Calculated properties

[r²SCAN-D4//ωB97X-D3(BJ)] gas-phase ion-pair formation e⁻ + CrO2H(OiPr) → CrO2(OiPr)⁺ (rearranged) + H⁻ + e⁻ (remark: not checked against measurements): thermochemical onset at 0 K = 9.79 eV
[detailed balance with unit sticking on RPBE//rev-vdW-DF2] TaI₃ adsorbed on the (10-12) facet of TaSi₂ with Si as the terminating layer (remark: the same calculation in rev-vdW-DF2 missed its lab check on binding energies; the surface itself rearranges): log10 of the rate constant for desorption in s⁻¹ at 200 °C = -17.3, log10 of the rate constant for desorption in s⁻¹ at 300 °C = -11.0, log10 of the rate constant for desorption in s⁻¹ at 400 °C = -6.6
[r²SCAN+rVV10] hydroxylated (0001) surface of α-Al₂O₃ at a bridging OH coverage of 15.3 nm⁻², band of the Al-O stretch of OH bonded to two Al (mixed with the bend of OH bonded to two Al; 2 modes per cell) at the reacting site after the step O-H* + O-MoF5* → (O)2MoF4* + HF (earlier: MoF6 binds at O-H and loses F as HF), supercell cross-section 1.4 nm² (remark: such values missed their lab check in r2SCAN+rVV10; the product may have lower forms; less sure, as it couples to atoms that were held): mean harmonic wavenumber weighted by IR intensity = 705 cm⁻¹
[DD-r²SCAN] hexagonal GaN, Ca on the Ga site complexed with a N vacancy, spin magnetic moments of 0 and 1 μB in charge states +2 and +1, respectively: configuration-coordinate difference ΔQ between the q = +2 and q = +1 equilibrium geometries = 3.89 amu^½ Å, peak atomic displacement for the +2/+1 charge-state pair = 0.26 Å
[r²SCAN+rVV10 on rescaled rev-vdW-DF2 geometries] B substituting for one Ti atom 4.6 Å beneath the Si/Ti-terminated (131) surface of C54 TiSi₂, B relaxes to an off-site position, axes chosen so that a < b < c (remark: the same calculation in rev-vdW-DF2 missed its lab check on pure metals; metastable, as the impurity lies lower away from the site): substitutional impurity formation energy (μ_B set by gaseous BH₃ minus 3/2 H₂, μ_Ti by bulk solid Ti) = 3.94 eV
[CCSD(T)//ωB97X-D3(BJ)] gaseous 1,3,5-C6H3F3, name: 1,3,5-trifluorobenzene (remark: not checked against measurements; the ion is at best metastable): vertical detachment energy (VDE) of the anion = 0.41 eV
[RPBE + transition-state theory with r²SCAN vibrations] the Al vacancy on Al-terminated D019 Al3Y(10-11), ideal cut, lowest-energy termination (remark: the same calculation in r2SCAN missed its lab check on pure metals' adatoms; uses lower magnetic states in which it wasn't relaxed; this ideal face wouldn't be stable in equilibrium): log10 of the defect diffusivity along [010] in cm²/s at 300 °C = -13.0, decimal logarithm of the thickness-weighted surface mass diffusivity δD in cm³/s at 100 °C, [010] direction, in the stoichiometric crystal = -29.7, decimal logarithm of the thickness-weighted surface mass diffusivity δD in cm³/s at 300 °C, [010] direction, in the stoichiometric crystal = -22.1, decimal logarithm of the thickness-weighted surface mass diffusivity δD in cm³/s at 400 °C, [010] direction, in the stoichiometric crystal = -20.1
[LAK with a full core hole on r²SCAN geometries] amorphous In-Zn oxide (In:Zn = 1:1), O atom (of a hydroxyl; neighbours In at 2.15 Å (which has 6 O), In at 2.16 Å (5 O), In at 2.64 Å (6 O); H at 0.970 Å; 0.97 Å from the defect) at interstitial H (charge +1; as a hydroxyl; nearest metals In at 2.5 Å, In at 2.6 Å, In at 2.9 Å, In at 3.2 Å and Zn at 3.2 Å), 1 eV broadening, energy scale calibrated to ZnO's measured peak (remark: such values missed their lab check; a learned potential made the glass; includes a lasting rearrangement of the glass): O K-edge onset energy (σ = 0.25 Mb) = 533.45 eV, E_centroid (O K-edge XAS, 528–548 eV) = 539.01 eV, X-ray absorption peak energy Ep (O K edge, 1st of 2 peaks) = 535.6 eV, O K-edge NEXAFS peak energy (2nd peak out of 2) = 541.8 eV
[PBEsol ΔSCF on r²SCAN+rVV10 geometries] gaseous methanethiol (MeSH), S atom (bonded to H and C), isolated gas-phase molecule: S 2p3/2 binding energy (referenced to the vacuum level, calibrated to one measured line) = 169.50 eV, XPS chemical shift of S 2p3/2 vs. S bonded to 2 H in H₂S(g) = -0.70 eV
[r²SCAN-D4//ωB97X-D3(BJ)] gas-phase ion-pair dissociation e⁻ + OsOCl₃ → OsCl₃⁺ + O⁻ + e⁻ (remark: not checked against measurements): thermochemical onset at 0 K = 12.51 eV
[HSE06 hybrid DFT] N dangling bond (backed by two Si) near the interface of Si₃N₄ on Si(001), 1.6 Å into the amorphous Si3N4 from interface 1, total charge 0, reaction: N-H + H′2 → N-H′ + HH′ (remark: one path at one site in one model; an end point may not be fully relaxed; not checked against measurements): E(initial) w.r.t. isolated passivated site (q = 0) + gas-phase H₂ = 0.66 eV, EFS relative to isolated neutral passivated site + H₂(g) = 0.66 eV
[harmonic transition-state theory on RPBE//rev-vdW-DF2] elementary step *SiCl₃N(C(CH₃)(NCH(CH₃)₂))(CH(CH₃)₂) → *iPr-amd + *SiCl₃ on CoSi(100) (Co/Si-terminated), iPr-amd: N,N'-diisopropylacetamidinate (remark: only an estimate, as no saddle converged; further bonds break past the saddle): log10(k_rev/s⁻¹) at 300 °C, per site at unit coverages = -20.0, log10 of the reactive sticking coefficient at 300 °C = -31.6
[r²SCAN-D4//ωB97X-D3(BJ)] vapor-phase ligand metathesis of WOCl₄ with Si₂H₆ giving WH(O)Cl₃ and SiH₃SiH₂Cl (remark: not checked against measurements; part of the path wasn't followed, so the barrier may be higher): activation enthalpy at 298 K relative to the separated reactants on the singlet surface = 80.1 kJ/mol
[ωB97M-V/SMD//B3LYP-D4 with no outer waters] aqueous species Fe(C₃H₄N₂)(OH)(H₂O)₄⁺, octahedral, quintet, ligand bound by 1 ring N, protonated at ring N; ligand, in any protonation state: pyrazole: Wiberg bond order of the Fe–N(ring) bond = 0.18, Wiberg index W_Fe–OH = 0.34, Fe–O(H2O) WBI = 0.13
[rev-vdW-DF2] CHC(CF)O(ads) on Cu(111): shortest adsorbate-to-substrate C–Cu bond distance = 1.94 Å, d_C–H of the adsorbed species = 1.11 Å, longest C-C bond length in the adsorbate = 1.51 Å, d_C–O of the adsorbed species = 1.23 Å, d_C–F of the adsorbed species = 1.36 Å
[r²SCAN + T-matrix and Boltzmann transport] periclase (MgO), Sn on the Mg site, q = +2, n_def = 1 × 10²⁰ cm⁻³, no scattering by free carriers (remark: this method missed its lab check on dopants that give free carriers; the defect's scattering is probably a little low): mean phonon relaxation rate due to defect scattering at 2 THz = 1.5 ns⁻¹, mean phonon relaxation rate due to defect scattering at 3 THz = 11 ns⁻¹, mean phonon relaxation rate due to defect scattering at 4 THz = 71 ns⁻¹, mean phonon relaxation rate due to defect scattering at 6 THz = 180 ns⁻¹, mean phonon relaxation rate due to defect scattering at 8 THz = 89 ns⁻¹, mean phonon relaxation rate due to defect scattering at 12 THz = 190 ns⁻¹
[ωB97M-V/SMD//B3LYP-D4] HF₂⁻ attack on Si(GeH₃)₂F–H (molecular model of SiGe) in water with rupture of the Si–H bond, 3 additional explicit H₂O, etchant at 1 mol L⁻¹, associative reaction path (remark: this method missed its lab check; the change with temperature is unreliable; B3LYP-D4 and ωB97M-V disagree, so the saddle may be misplaced): free energy of activation ΔG_act (80 °C, max. rise from reactants or any prior minimum) = 69.6 kJ/mol, log10 of the Eyring rate constant per bond (s⁻¹) at 80 °C and 1 M etchant = 2.6
[ωB97X-D3(BJ)] gaseous CoCp(CO)(N2)⁻, doublet, anion of: carbonyl(cyclopentadienyl)(dinitrogen)cobalt (remark: the ion is at best metastable): ZPE correction = 2.642 eV
[r²SCAN+rVV10] wurtzite GaN doped with 25% Sc on the cation sites, (0001) epitaxial film, 0% biaxial strain, alloy modeled by one Ga₃₆Sc₁₂N₄₈ SQS (remark: not checked against measurements): lattice constant a = 3.267 Å, unit-cell dimension along the c axis = 5.192 Å
[PBEsol + transition-state theory with r²SCAN vibrations] Mo₃Si (space group Pm-3n, no. 223), 0.2 at% Mo above stoichiometry (remark: the same calculation in r2SCAN missed its lab check on diffusion in compounds; a lower path may exist): activation energy for net-transport (not tracer) diffusion of Mo at 300 °C = 3.93 eV, log₁₀ of the Mo diffusivity for net mass transport (not the tracer diffusivity) in cm²/s at 100 °C = -53.7, log₁₀ of the Mo diffusivity for net mass transport (not the tracer diffusivity) in cm²/s at 300 °C = -35.2, log₁₀ of the Mo diffusivity for net mass transport (not the tracer diffusivity) in cm²/s at 400 °C = -30.0
[RPBE on rescaled rev-vdW-DF2 geometries] outward diffusion of H at the Si-terminated tetragonal MoSi2(112) surface, 1.2 H atoms/nm², from its most stable site up to 2.15 Å deep to that on the surface (remark: not checked against measurements): ZPE-uncorrected overall barrier = 0.48 eV
[ωB97X-D3(BJ)] gaseous Ni(C2H4)⁻, doublet, anion of: (ethylene)nickel (remark: more diffuse functions might bind the anion more): Hirshfeld charge of the nickel atom = -0.55 e, Hirshfeld charge on the C2H4 ligand = -0.45 e, Hirshfeld atomic spin population of nickel = 0.93, Hirshfeld spin population on the ethylene ligand = 0.07
[ωB97M-V//ωB97X-D3(BJ)] gas-phase dissociation GaCl2(NEt2) → GaCl2 + NEt2 (remark: not checked against measurements): bond dissociation energy D_0 = 3.11 eV
[LAK + Landauer transport] asymmetric Σ3 [1-10] tilt boundary of a (11-1)/(-1-15) bicrystal of bcc Nb (remark: the same calculation in r2SCAN missed its lab check): specific resistance = 0.464 fΩ m², mean electron reflection probability for incidence from the (11-1) grain = 45.9 %, mean electron reflection probability for incidence from the (-1-15) grain = 47.1 %, conductance per area from the Landauer formula = 1.003 ×10¹⁵ S/m²
[HSE06-D3(BJ)//r²SCAN+rVV10 with a ωB97M-V cluster correction] SiO₂(0001) (α-quartz, 9.7 geminal SiOH/nm²), etch step (*O)2SiF(OH) + HF(g) + NH3(g) → (*O)2SiF2 + H2O(g) + NH3(g) (HF replacing OH, with NH3 as the proton's relay), supercell cross-section 1.44 nm² (remark: r2SCAN+rVV10 missed its lab check on barriers; a higher saddle may lie on the way; the saddle covers only a later part of the step; the saddle covers only part of the step; the saddle may be that of another motion): activation barrier in the backward direction from an intermediate = 0.36 eV
[ωB97M-V//ωB97X-D3(BJ)] gaseous GeMe3(NCO), name: (isocyanato)trimethylgermane (remark: not checked against measurements): ionisation energy (vertical) = 10.04 eV, adiabatic IE = 9.49 eV
[PBEsol on r²SCAN+rVV10 geometries] Ruddlesden-Popper Ba2HfO4, (001) film at -2% biaxial strain, space group I4/mmm, the ideal Ruddlesden-Popper cell's axes a ≤ b (remark: this method missed its lab check): electronic dielectric constant along a = 4.45, bb component of the electronic dielectric tensor = 4.45, high-frequency relative permittivity parallel to the c axis = 4.50
[LC-ωPBE-D3(BJ)/SMD//B3LYP-D4] H₂O₂-mediated Ge–O bond scission in the GeO₂ model cluster Ge(OH)F₂-OGe(OH)₃ in water without cleavage of the etchant's O–O bond, 3 additional explicit H₂O, etchant at 1 mol L⁻¹, associative reaction path (remark: this method missed its lab check): free energy of activation ΔG_act (25 °C, max. rise from reactants or any prior minimum) = 35.8 kJ/mol, log10 of the Eyring rate constant per bond (s⁻¹) at 25 °C and 1 M etchant = 6.5
[transition-state theory on rev-vdW-DF2//r²SCAN+rVV10] stepped silicon (001)-(2×1) surface, rebonded SB edge structure, all other surface sites capped by H, reaction Si2H6(g) → SiH3* + SiH3* (dissociative adsorption) at the two atoms of the upper terrace's last dimer (bare Si and bare Si), periodic surface cell, 4.73 nm² (remark: r2SCAN+rVV10 missed its lab check on barriers): log10[k(800 °C)/s⁻¹], starting from the adsorbed state = 10.2
[RPBE//rev-vdW-DF2] CCH₂CH₂CCCHCHC(a) → CCH₂CH₂C(a) + CCHCHC(a) on oxygen-precovered iridium (111) at 5.8 O nm⁻², cell cross-section 1.03 nm^2 (remark: the barrier may be too high, as the path starts above the reactants' lowest state; the layer rearranges into a higher form than its reference, and a lower one may exist): reverse activation barrier from the separately adsorbed products = 1.58 eV, change in transition-state energy from the clean surface, with both energies relative to the gas = 1.74 eV
[r2SCAN meta-GGA] non-crystalline In–Ga–Zn oxide with [In]:[Ga]:[Zn] = 5:1:6, O vacancy (charge +1; the missing O was bonded to 1 In, 1 Ga and 1 Zn; nearest metals Zn at 1.7 Å, Ga at 1.9 Å, In at 2.7 Å, Zn at 3.3 Å and Zn at 3.3 Å) (remark: not checked against measurements; a learned potential made the glass; it may ionize in a larger cell; this form is never the stable one in HSE06): standard deviation of the full EPR spectrum due to In, Ga and H hyperfine splittings = 61.2 mT, rms EPR linewidth ΔB_rms (whole pattern, In, Ga and H hyperfine structure, top-contributing nucleus left out) = 18.7 mT, spin delocalization (participation ratio, fraction of the ~160-atom cell) = 0.056
[r2SCAN meta-GGA] LiTaO₃ (space group R3c, no. 161), LiNbO₃-type phase, uniaxially strained normal to (10-10), no Poisson relaxation: ΔV/V0 at 1.2% tensile strain = 1.2 %, ΔV/V0 at 3% tensile strain = 3.0 %, ΔV/V0 at 6% tensile strain = 6.0 %, ΔV/V0 at 7.5% tensile strain = 7.5 %, ΔV/V0 at 8.1% tensile strain = 8.1 %, ΔV/V0 at 8.6% tensile strain = 8.6 %